Within RPBE//r2SCAN+rVV10, the etch step (*O)2SiF2 + H(g) → (*O)SiHF2 + *O• (H• breaking the Si-O back bond, from the Si side; once the site has reacted with 1 HF) on α-cristobalite SiO2(101) at a surface fluorine density of 4.9 nm⁻² (in-plane supercell area: 1.63 nm2) (remark: not checked against measurements) is found to have a reactant adsorption energy before reaction (negative means binding) of 0.07 eV and an E_rxn at the lowest-energy site found, separated reactants → product of 1.37 eV.
gaseous SF3Br (name: bromotrifluorosulfur) was studied in B2GP-PLYP-D3(BJ)//ωB97X-D3(BJ) (remark: not checked against measurements), where its IE_v equals 11.77 eV, its vertical electron affinity EA_v equals 1.01 eV, its EA_adiab equals 2.54 eV and its vertical detachment energy of the anion equals 3.89 eV.
The reaction OH(surface) + HCl(g) → Cl(surface) + H2O(g) on Cl-exchanged β-Si3N4(0001) (initially 6.0 OH and 6.0 NH per nm², 6.0 OH per nm² replaced by Cl) (in-plane supercell area: 1.50 nm2) was studied in RPBE//r2SCAN+rVV10 (remark: not checked against measurements; the starting surface has a lower form), where its average ΔE of reaction over the coverage range from zero to the present coverage equals 0.25 eV and its average reaction energy from 4.0 per nm² to this coverage equals 0.26 eV.
bcc Hg (structure optimized with r2SCAN) was studied in r2SCAN with spin–orbit coupling + Boltzmann transport with a constant relaxation time (remark: the same calculation in r2SCAN missed its lab check on Hall coefficients for a constant mean free path; the lattice has imaginary phonons at 295 K in one or more functionals), where its low-field Hall coefficient R0 at T = 295 K equals -5.94 ×10⁻¹⁰ m³/C.
Within RPBE, N2H4(ads) on bare cubic-phase TaN(100), distorted (0.65 intact molecules per nm²) (remark: the thin slab distorts; the surface is metastable, as it has a lower form) is found to have a closest bonding distance of adsorbate N to surface Ta of 2.43 Å.
Within r2SCAN with HSE06 band edges, Ti incorporated on the Ga sublattice (Ti_{Ga}) in GaAs (remark: this method missed its lab check) is found to have a most positive stable charge of 1 e and a lowest thermodynamically stable charge state of -1 e.
Within r2SCAN+rVV10//rev-vdW-DF2, the reaction Mo(Cp)* + H* → Mo* + CpH* on Mo/Si-terminated tetragonal MoSi2(110) (remark: this method puts whole depositions too far uphill) is found to have a surface reaction energy ΔE, each adsorbate in its own cell of 1.46 eV.
CNH2(ads) → NH2(ads) + C(ads) on Ru(10-15) was studied in harmonic transition-state theory on rev-vdW-DF2 (remark: this method missed its lab check on barriers), where its base-10 logarithm of the forward reaction rate constant in s⁻¹ at 200 °C equals 3.2, its base-10 logarithm of the forward reaction rate constant in s⁻¹ at 300 °C equals 5.0, its base-10 logarithm of the forward reaction rate constant in s⁻¹ at 400 °C equals 6.3 and its log10 of the backward rate constant in site⁻¹ s⁻¹ at 300 °C and unit coverages equals -1.2.
one Hf atom on suspended single-layer 1H-WS2 with two adjacent S2 double vacancies, each an empty column was studied in RPBE on r2SCAN+rVV10 geometries (remark: the same calculation in r2SCAN+rVV10 missed its lab check), where its binding energy at the global-minimum site with respect to the free atom, positive if bound equals 5.44 eV, its ETS (through-sheet penetration, free atom = 0) equals -1.87 eV, its energy at the global minimum site vs. adatom on the pristine sheet equals -4.11 eV and its energy relative to an adatom on the pristine sheet at the transition state for passing through equals -0.54 eV.
Within optB88-vdW//rev-vdW-DF2, the reaction TiCpCl3* + AlH3* → TiCpCl2* + AlH3Cl* on Al-terminated γ-TiAl(110) (remark: the same calculation in rev-vdW-DF2 missed its lab check; the path may rise further; only an estimate, as no saddle converged; further bonds break past the saddle) is found to have an activation barrier with respect to the separately adsorbed reactants of 0.34 eV.
Within ωB97M-V//ωB97X-D3(BJ), the gas-phase reaction Si(CH3)2(N(CH3)2)2 + Si(OCH3)(OSiH3)3 → Si(CH3)2(OCH3)(N(CH3)2) + Si(OSiH3)3(N(CH3)2) (second reactant: a molecular model of a methoxy group; surface modeled: silica) (remark: not checked against measurements; part of the path wasn't followed, so the barrier may be higher) is found to have an enthalpy of activation at 298 K (singlet pathway, from separated reactants) of 62.1 kJ/mol.
The reaction ZnEt2 → ZnEt* + Et* (ZnEt2 = diethylzinc) on amorphous Al2O3 with 7.2 OH per nm² (1.11 nm² cell, gas at 10 Pa) was studied in transition-state theory on rev-vdW-DF2//r2SCAN+rVV10 (remark: this method missed its lab check on sticking probabilities; a higher saddle may lie on the way; a lower path may exist; one patch of a glass that a learned potential made; other bonds change too; the slab has a lower form; with estimated vibrations), where its log10 of the rate constant from the adsorbed state in s⁻¹ at 250 °C equals -0.2.
Within DFT (r2SCAN), a Zn atom (neighbours O at 1.97, 2.05, 2.05 and 2.09 Å; H at 1.72 Å; nearest metal In at 2.91 Å; 1.72 Å from the defect) at interstitial H (charge -1; as H on metal; nearest metals Zn at 1.7 Å, In at 1.8 Å, Zn at 2.8 Å, In at 2.8 Å and Ga at 2.9 Å) in amorphous InGaZnO4 (remark: not checked against measurements; a learned potential made the glass; usually not the lowest form at this charge; without the cell's charged background, about 0.2 eV higher per unit of positive charge; with the core hole its sign may differ) is found to have a Zn 1s BE shift (initial state only) vs. mean Zn BE of the defect-free film of 0.11 eV and a ΔEB(Zn 1s, initial state) with respect to the same site in the defect-free cell of -0.01 eV.
Within HSE06 ΔSCF on r2SCAN geometries, F on O's site next to Si on Hf's site in monoclinic HfO2 [P21/c] (charge -1, on the O site with 4 Hf at 2.14 to 2.25 Å, atom: F with 3 Hf at 2.17 to 2.27 Å, 3 O at 2.41 to 2.56 Å and 1 Si at 2.69 Å, part of the defect) (remark: such values missed their lab check, which had only other elements) is found to have a F 1s BE shift referenced to the fluorine-on-oxygen defect with charge +1 of -0.96 eV.
Within hybrid DFT (HSE06), an adatom of Se on the S face on free-standing monolayer MoSSe (Janus 2H) (remark: such values missed their lab check) is found to have a donor level (+1/0) above Ev of -0.11 eV, a donor level (+1/0) below Ec of 2.21 eV and a Fermi-level position of the +1/0 charge-state transition, with the vacuum level as zero of -6.18 eV.
breakdown of SiH3OH already adsorbed on molybdenum (111) into SiH3* and OH* was studied in harmonic transition-state theory on optB88-vdW//rev-vdW-DF2 (remark: the same calculation in rev-vdW-DF2 missed its lab check on barriers; it probably has a faster way to split; only an estimate, as no saddle converged), where its base-10 logarithm of the forward reaction rate constant in s⁻¹ at 200 °C equals 11.9, its base-10 logarithm of the forward reaction rate constant in s⁻¹ at 300 °C equals 12.2, its base-10 logarithm of the forward reaction rate constant in s⁻¹ at 400 °C equals 12.3, its log10 of the backward rate constant in site⁻¹ s⁻¹ at 300 °C and unit coverages equals 1.9 and its log10 of the reaction probability per gas-surface collision at 300 °C equals 0.0.
MoS2 (2H polytype, P63/mmc) containing 7.7×10²⁰ V atoms per cm³ on 4.17% of its Mo lattice sites (layered bulk, periodic dopants (q = 0), undoped r2SCAN+rVV10 cell, w/o SOC) was studied in LAK on r2SCAN+rVV10 geometries (remark: the same calculation in HSE06 missed its lab check), where its optical effective mass m*_opt (undoped host, rigid bands, same hole concentration) equals 0.853 m₀ and its bare plasma frequency ωp of the pristine host under rigid-band p-type doping to the same carrier density equals 1.11 eV.
Within ωB97X-D3(BJ), gaseous 2-C4F8⁻ (doublet, anion of: (E)-octafluoro-2-butene) (remark: the ion is twisted about the double bond) is found to have a length of the shortest C-F bond of 1.348 Å, a r_max(C–F) of 1.421 Å, a shortest C–C bond distance of 1.376 Å and a maximum carbon-carbon bond distance of 1.468 Å.
An O atom (bonded to 2 In, 1 Ga and 1 Zn at 1.86 to 2.35 Å) in amorphous 2:1:2 indium-gallium-zinc oxide (no defects, quench #4) was studied in HSE06 on r2SCAN geometries (remark: such values missed their lab check; a learned potential made the glass), where its ¹⁷O C_Q equals -1.84 MHz.
SbH3 adsorbed on bare Cu(111) (coverage 1.14 per nm², reacted: split into SbH2 (on Cu) and H (on Cu), 1 Sb-H bond opened) was studied in vdW-DF2 (remark: the same calculation in r2SCAN+rVV10 missed its lab check; other products may be lower), where its adsorption energy with surface reaction, referenced to the gas-phase molecule (exothermic negative) equals -0.71 eV.
the reaction Ir(MeCp)(cod)(g) + 7 N2H4(g) → Ir(s) + 14 HCN(g) + 33/2 H2(g) (cod: 1,5-cyclooctadiene) was studied in RPBE//rev-vdW-DF2 (remark: this method missed its lab check, putting depositions too far uphill), where its reaction energy without zero-point or thermal corrections equals 13.87 eV, its ΔG_rxn (200 °C, each gas at 1 bar) equals -6.00 eV, its ΔG_rxn (300 °C, each gas at 1 bar) equals -9.20 eV and its ΔG_rxn (400 °C, each gas at 1 bar) equals -12.44 eV.
Within r2SCAN + defect scattering theory, off-center F_Co in CoSi2 [Fm-3m, No. 225] (remark: not checked against measurements) is found to have a specific residual resistivity (dilute limit) of 21.6 μΩ cm per at.%.
an isolated pair of neutral Al and Cl atoms (lowest electronic state found, relative to the separate atoms) was studied in scalar-relativistic r2SCAN (remark: not checked against measurements), where its interatomic potential energy U(r) at r = 0.125 Å equals 11137.9 eV, its interatomic potential energy U(r) at r = 0.15 Å equals 8158.3 eV, its interatomic potential energy U(r) at r = 0.2 Å equals 4737.9 eV, its interatomic potential energy U(r) at r = 0.25 Å equals 2978.1 eV, its interatomic potential energy U(r) at r = 0.3 Å equals 2006.5 eV and its interatomic potential energy U(r) at r = 0.35 Å equals 1438.2 eV.
Within LAK on r2SCAN geometries, an In atom (bonded to 5 O; 2.87 Å from the defect) at an O vacancy holding two H (charge +2; as one H on metal and a hydroxyl; the missing O was bonded to 3 In and 1 Zn; nearest metals Zn at 1.9 Å, In at 2.0 Å, In at 2.3 Å, In at 2.9 Å and Zn at 3.7 Å) in amorphous In-Ga-Zn oxide (In:Ga:Zn = 1:1:2) (remark: such values missed their lab check, which had only other elements; a learned potential made the glass) is found to have a ¹¹⁵In quadrupole coupling C_Q (eQV_zz/h) of 278 MHz.
Within PBEsol + Boltzmann transport with a constant mean free path, Y3Tl5 [Cmcm, No. 63] (after r2SCAN structural relaxation, unit cell with b < a < c) (remark: not checked against measurements) is found to have a transverse ordinary magnetoresistance Δρ/ρ0 (three-axis mean, B × mean free path = 100 T·nm) of 4.6 %, a transverse ordinary magnetoresistance Δρ/ρ0 (three-axis mean, B × mean free path = 1000 T·nm) of 77 %, a three-axis-averaged longitudinal orbital magnetoresistance at Bλ = 100 T·nm of 1.9 % and a three-axis-averaged longitudinal orbital magnetoresistance at Bλ = 1000 T·nm of 22 %.
Within rev-vdW-DF2, the band of the Si-H stretch of SiH bonded to three Si (one mode per cell) at the reacting site after the step SiH2CH3* → SiH* + CH4(g) (at two bonded surface atoms (Si-SiH2CH3 and Si-H)) on otherwise H-covered Si(110) (1.3 nm² cell) (remark: the product may have lower forms) is found to have a harmonic vibrational frequency of 2087 cm⁻¹.
The reaction Y-O + H2O → Y-OH + H-O of one molecule with one Y-O bond in Y2O3 in the amorphous state (lowest among the bonds of this kind examined) was studied in r2SCAN+rVV10 (remark: this method missed its lab check on reaction energies; a learned potential made the glass; the search is unsure in glasses with a metal; the attacked bond doesn't fully break), where its ΔE_rxn (vs. free molecule + empty glass, negative = favourable) equals -1.60 eV.
Within r2SCAN+rVV10, TDMAH adsorbed on clean Ta(110) (0.81 intact molecules per nm²) (remark: this method missed its lab check) is found to have an adsorption energy, negative when adsorption is favourable of -3.52 eV.
the C54 TiSi2(001) / 7 atomic planes of N-terminated rock-salt TiN(111) / hcp Ru(0001) junction (in bottom-up order, commensurate supercell of 3:7:9 surface cells, at most 2.7% strain, close-packed directions of adjacent crystals misoriented by 18° then 19°, a shortest and c longest) was studied in RPBE (remark: the same calculation in r2SCAN missed its lab check; an idealized interface), where its work of adhesion (between the lower TiSi2 and the TiN) equals 2.09 J/m² and its work of adhesion Wad of the interface between TiN and the top Ru layer equals 1.90 J m⁻².
ZrO2 (Pca2₁) doped with Ge at 6.25% of the cation sublattice (Zr30Ge2O64 SQS (one configuration), (001) film strained biaxially by 0%, collective polarization reversal, o-t-o path) was studied in DFT (PBEsol) (remark: the same calculation in r2SCAN+rVV10 missed its lab check; real films switch at far lower fields), where its intrinsic coercive field for forward switching, from the steepest slope of the energy path equals 7.4 MV/cm and its intrinsic coercive field from max. dE/dP along the path, backward switching equals 6.1 MV/cm.
Within PBE0-D3(BJ)//ωB97X-D3(BJ), the reactant complex of the gas-phase protolysis TaF5 + HN(CH3)2 → Ta(N(CH3)2)F4 + HF (singlet) (remark: not checked against measurements) is found to have a H_rel (298 K, separated reactants as zero) of -140.5 kJ/mol.
Within ωB97M-V//ωB97X-D3(BJ), gaseous MoF5(NH2) (name: amidopentafluoromolybdenum) is found to have an E(cation//cation) − E(cation//neutral) of -1.32 eV and an anion relaxation energy (E_relaxed − E_neutral geometry) of -0.73 eV.